C2H9AgN2O2 (space group P21/c) by r2SCAN+rVV10 → number of 2p electrons per nitrogen atom in filled states 4.4, occupied N 2p band center relative to the valence band maximum -6.13 eV, number of 1s electrons per hydrogen atom in filled states 0.5, occupied H 1s band center relative to the valence band maximum -6.70 eV
P15H (space group P-1) by HSE06 → calculated band gap E_g 2.12 eV
KCaLaCl6 (space group P-31c) by r2SCAN+rVV10 → E_f -2.67 eV atom⁻¹
RbHgUCl6 (space group P-31c) by r2SCAN+rVV10 → E_f -1.82 eV atom⁻¹